First-principles data

Si at the Mo(110)/β-Si3N4(0001) coincidence interface, substituting for Mo 1.2 Å from the interface plane, one solute atom per 1.05 nm², matched at 15:2 surface cells, rotated by 19.5°, Si3N4 strained by 3.6% and 1.5% by DFT (r2SCAN) (remark: not checked against measurements; an idealized interface, with no sites tried inside the Si3N4) -> segregation energy from a substitutional site in bulk Mo (negative if bound) -0.54 eV
Hf at the Σ3 (112)[1-10] symmetric tilt grain boundary in bcc Mo, substituting for Mo 1.4 Å from the boundary plane, one solute atom per 0.73 nm² by DFT (r2SCAN) (remark: this method missed its lab check) -> segregation energy from a substitutional site in bulk Mo (negative if bound) 0.11 eV
Re segregant at the N-terminated Mo(110)/TiN(111) coincidence interface, substituting on the most open Mo site, one solute atom per 0.98 nm², matched at 14:13 surface cells, rotated by 0.8°, TiN strained by 0.2% and -2.7% by DFT (r2SCAN) (remark: not checked against measurements; an idealized interface, with no sites tried inside the TiN) -> segregation energy from a substitutional site in bulk Mo (negative if bound) -0.09 eV
Mn at the Mo(110)/TaN(0001) coincidence interface with Ta-terminated WC-type TaN, one solute atom per 1.05 nm², matched at 15:14 surface cells, rotated by 0.4°, TaN strained by 1.4% and -0.7% by RPBE (remark: not checked against measurements; an idealized interface, with no sites tried inside the TaN) -> segregation energy from a substitutional site in bulk Mo (negative if bound) (most stable site) -0.13 eV